Q: What does HSE06 give for a regular As-As bond with added 2 F near the interface of Al2O3 on As-terminated GaAs(001) (1.0 Å into the GaAs from interface 1, the upper As-terminated (001) face of GaAs against Al2O3) (remark: one site in one model; not checked against measurements)?
A: The binding energy of 2 F relative to free atoms (positive = bound), in charge state 0 before and after is 8.43 eV.

Q: What does HISS give for a V_O–2F complex near the Al₂O₃/Al₀.₂₅Ga₀.₇₅N(0001) interface (0.8 Å into the amorphous Al2O3 from interface 1, the Ga face, (0001), of Al0.25Ga0.75N against Al2O3) (remark: one site in one model; a nearby site is lower; a lower state of another sort isn't counted; a lower structure may be missing; not checked against measurements)?
A: The E_bind (positive = bound) referenced to 2 F atoms in vacuum, E_F = E_V of Al₀.₂₅Ga₀.₇₅N is 4.70 eV and the E_b relative to 2 isolated F atoms (E_b > 0 if bound), E_F at midgap of Al₀.₂₅Ga₀.₇₅N is 9.29 eV.

Q: What does HSE06 give for a regular Si–Si bond with 2 extra F near the interface of SiO₂ on Si₀.₅Ge₀.₅(001) strained to the silicon lattice (1.6 Å into the Si0.5Ge0.5 from interface 1) (remark: one site in one model; its depth differs with its charge; not checked against measurements)?
A: The binding energy of 2 F relative to free atoms (positive = bound), in charge state 0 before and after is 9.26 eV, the E_bind (positive = bound) referenced to 2 F atoms in vacuum, E_F = E_V of Si₀.₅Ge₀.₅ is 9.26 eV, the E_b relative to 2 isolated F atoms (E_b > 0 if bound), E_F at midgap of Si₀.₅Ge₀.₅ is 9.26 eV and the dissociation energy into 2 free F atoms, Fermi level at the CBM of Si₀.₅Ge₀.₅ is 9.26 eV.

Q: What does HISS give for a regular Si-Si bond with 2 added F in the interfacial region of Si₄O₅N₂ on Si(001) (0.1 Å into the amorphous Si4O5N2 from interface 2) (remark: one site in one model; a lower state of another sort isn't counted; not checked against measurements)?
A: The binding energy of 2 F relative to free atoms (positive = bound), in charge state 0 before and after is 8.55 eV, the dissociation energy into 2 free F atoms, Fermi level at the VBM of Si is 8.55 eV, the binding energy of 2 F atoms with respect to free atoms, positive for bound, Fermi level at the middle of the Si band gap is 8.55 eV and the binding energy relative to 2 free F atoms (positive if bound), Fermi level at the CBM of Si is 8.55 eV.